Simulation summary

Within r2SCAN + SOC, electron transport in Sr2LaBiO6 (space group P21/c, no. 14) is found to have a Seebeck coefficient at 300 K (doping 1e+18 per cm³) of -439 μV/K, a Seebeck coefficient at 300 K (doping 1e+19 per cm³) of -248 μV/K, a Seebeck coefficient at 300 K (doping 1e+20 per cm³) of -110 μV/K and a Seebeck coefficient at 300 K (doping 1e+21 per cm³) of -47 μV/K.